Computed values

compound	symmetry	method	result
Ba2Sb4Sn2Sr	C2/m, #12	r2SCAN+rVV10	mean net atomic charge of Ba from Bader analysis 1.31 e; mean net atomic charge of Sr from Bader analysis 1.39 e; mean net atomic charge of Sn from Bader analysis 0.10 e; mean net atomic charge of Sb from Bader analysis -1.05 e
rock salt neodymium monoselenide	-	r2SCAN+rVV10	mean net atomic charge of Nd from Bader analysis 1.56 e; mean net atomic charge of Se from Bader analysis -1.56 e
Br2F2PbSr	P4mm, #99	r2SCAN	mean net atomic charge of Sr from Bader analysis 1.67 e; mean net atomic charge of Pb from Bader analysis 1.45 e; mean net atomic charge of Br from Bader analysis -0.72 e; mean net atomic charge of F from Bader analysis -0.84 e
Sr2Ru2Rh3B4	Fmmm	r2SCAN	mean net atomic charge of Sr from Bader analysis 1.37 e; mean net atomic charge of Ru from Bader analysis -0.37 e; mean net atomic charge of Rh from Bader analysis -0.40 e; mean net atomic charge of B from Bader analysis -0.20 e
Ti2O3 (dititanium trioxide)	P-1, #2	r2SCAN+U	mean net atomic charge of Ti from Bader analysis 2.05 e; mean net atomic charge of O from Bader analysis -1.36 e
Br3RbTl2	Immm, #71	r2SCAN+rVV10	mean net atomic charge of Rb from Bader analysis 0.83 e; mean net atomic charge of Tl from Bader analysis 0.67 e; mean net atomic charge of Br from Bader analysis -0.72 e
GeMgSr	Pnma, #62	r2SCAN	mean net atomic charge of Sr from Bader analysis 1.31 e; mean net atomic charge of Mg from Bader analysis 1.43 e; mean net atomic charge of Ge from Bader analysis -2.74 e
In12Mg7Sn	R-3, #148	r2SCAN	mean net atomic charge of Mg from Bader analysis 1.43 e; mean net atomic charge of In from Bader analysis -0.71 e; mean net atomic charge of Sn from Bader analysis -1.49 e
As3PSe2Y6	C2/m, #12	r2SCAN	mean net atomic charge of Y from Bader analysis 1.80 e; mean net atomic charge of As from Bader analysis -1.92 e; mean net atomic charge of P from Bader analysis -2.00 e; mean net atomic charge of Se from Bader analysis -1.52 e
EuK5P4Ta	Cc, #9	r2SCAN+rVV10	mean net atomic charge of K from Bader analysis 0.75 e; mean net atomic charge of Eu from Bader analysis 1.38 e; mean net atomic charge of Ta from Bader analysis 1.53 e; mean net atomic charge of P from Bader analysis -1.66 e
AgAu3Ba2Sb4	P-4m2, #115	r2SCAN+rVV10	mean net atomic charge of Ba from Bader analysis 1.34 e; mean net atomic charge of Ag from Bader analysis -0.14 e; mean net atomic charge of Au from Bader analysis -0.76 e; mean net atomic charge of Sb from Bader analysis -0.06 e
N7P3Sc2	P-421m, #113	r2SCAN	mean net atomic charge of Sc from Bader analysis 2.04 e; mean net atomic charge of P from Bader analysis 3.62 e; mean net atomic charge of N from Bader analysis -2.13 e